Calculated properties

InGaPAs (space group R3m), neutral H in an interstitial position (H_i), (0001) biaxial strain ε = -0.75% (indexed on the ordered crystal's axes), 28 atoms per cell by PBE+D3(BJ) -> calculated energy gap between occupied and unoccupied states 0.000 eV